1. orthorhombic Al5 As1 P4 (Imm2, #44), at a pressure of 8 GPa: r2SCAN lowest zone-center optical phonon frequency (negative if imaginary) 89.48 cm^-1, κl,avg (300 K) 47.80 W m⁻¹ K⁻¹, average lattice thermal conductivity of the isotopically pure crystal at room temperature 47.80 W m⁻¹ K⁻¹
2. Sc3Hf2AlRh6 (Immm), -1.2% biaxial strain in the (010) plane: MACE-MPA-0 (machine-learned potential) lowest zone-center optical phonon frequency (negative if imaginary) 80.99 cm^-1
3. monoclinic Mg4 N6 Nb1 Ta1 (Cm, #8), at a pressure of 7.5 GPa: SCAN+rVV10 calculated minimum direct band gap 2.138 eV
4. monoclinic Au6 Co1 Fe2 Zr3 (C2/m, #12): PBEsol (remark: without LO-TO splitting) ω_max(Γ) 219 cm^-1
5. Ga6As5Sb (P-4m2): GW (G₀W₀@HSE06) calculated minimum direct band gap 1.366 eV
6. trigonal Ga5 In1 P5 Sb1 (P3m1, #156), ε_biax = +2.4% in the (0001) plane, all other strains zero: r2SCAN E_strain 14.13 meV/atom, half-trace of the in-plane stress tensor (compression negative) 3.965 GPa
7. trigonal Cl6 Mn1 Rb1 Sc1 (P312, #149): PBEsol C44 6.77 GPa, highest spin moment of any atom 4.432 Bohr magnetons, Hill-averaged Poisson ratio 0.318, isotropic aggregate VP 3.292 km s⁻¹, shear sound speed (polycrystalline) 1.700 km s⁻¹, elastic-constant Debye temperature TD 183.9 K
8. tetragonal In2 Zn1 (I4/mcm, #140): r2SCAN+SOC enthalpy of formation 0.03 eV per atom
9. Mg5Se2Te3 (I-4m2): HISS calculated VBM–CBM gap 3.46 eV
10. rhombohedral O6 S1 Te1 (R-3, #148), cell parameters taken from TeSeO6: r2SCAN (remark: without LO-TO splitting) ω_max(Γ) 725 cm^-1
11. Cs2MoOF5 (I4mm): WC magnetic moment per atom 0.11 μB/atom
12. rhombohedral Al3 Pd1 Zr2 (R-3m, #166), [1-100] axis strained by +3%, remaining dimensions unchanged: r2SCAN lowest zone-center optical phonon frequency (negative if imaginary) 111.8 cm^-1
13. monoclinic As3 Ir4 Sb1 Te4 (Cm, #8): r2SCAN maximum phonon frequency at Γ (simulation cell) 256.8 cm^-1, mixing energy relative to IrAsTe and IrSbTe in the Pmn21 structure 17.00 meV/atom
14. rock-salt HfC: PBEsol bulk resistivity at room temperature 13.6 micro-ohm cm; vs expt.: resistivity 45 μΩ cm (rock salt)
15. monoclinic Fe1 O3 Sb1 (Pm, #6): LAK (remark: not the ground state; doubtful) CBM effective mass 1.97 m_e
16. tetragonal N2 Sc1 Y1 (P4mm, #99): PET-OMat-S (machine-learned potential) bulk modulus B 166 GPa